dissociation of adsorbed H2 to 2 adsorbed H atoms on the Si termination of PtSi(011) (cell with b < a < c) by RPBE//rev-vdW-DF2 (remark: not checked against measurements) -> reaction energy with each species adsorbed separately -1.20 eV
the reaction AlHF2* → AlF2* + H* on W(110) by RPBE//rev-vdW-DF2 (remark: this method puts whole depositions too far uphill) -> reaction energy with each species adsorbed separately -0.08 eV
AlN(10-10) with Al-NH2 and N-H surface groups, one on each top Al and N atom, reaction N-H* + AlMe2(OiPr) → N-AlMe(OiPr)* + CH4 (first ligand exchange), 0.93 nm² cell by ωB97M-V//r2SCAN+rVV10 (remark: not checked against measurements; other bonds change too) -> reaction energy after desorption of the gaseous product, relative to the separated reactants -2.45 eV, reaction energy ΔE, separated reactants → adsorbed products (before desorption) -2.69 eV, E_des (product) 0.23 eV
SiH3* → SiH2* + H* on the Si-terminated Mo3Si(110) surface by rev-vdW-DF2 (remark: not checked against measurements) -> reaction energy with each species adsorbed separately 0.09 eV
clean copper (111) surface, reaction SiMe3(NEt2) → C7H18NSi* + H* (by C-H scission; SiMe3(NEt2) = (diethylamino)trimethylsilane), 0.88 nm² cell by r2SCAN+rVV10 (remark: not checked against measurements) -> reaction energy from the separated reactants to the adsorbed products -0.32 eV
Si(100)-(2×1)-H with singly H-terminated dimer atoms, reaction Si-H* + CoCp2 → Si-Co(C5H5)* + CpH (ligand exchange on a hydrogen-ended surface), 1.18 nm² cell by rev-vdW-DF2//r2SCAN+rVV10 (remark: not checked against measurements; its electronic state is in doubt) -> reaction energy after desorption of the gaseous product, relative to the separated reactants 1.49 eV, E_des (product) 1.37 eV
SiHCl3* dissociation to SiHCl2* + Cl* over Si-terminated TiSi(210) (lattice constants b < c < a) by RPBE//rev-vdW-DF2 (remark: not checked against measurements) -> reaction energy with each species adsorbed separately -0.63 eV
a-HfO2 with a surface OH coverage of 6.7 per nm², reaction SiMe3(NHSiMe3) → SiMe3* + NHSiMe3* (SiMe3(NHSiMe3) = hexamethyldisilazane), 1.19 nm² cell by r2SCAN+rVV10 (remark: not checked against measurements; a product has no bond to the surface, and might desorb; one patch of a glass that a learned potential made) -> reaction energy from the separated reactants to the adsorbed products -0.89 eV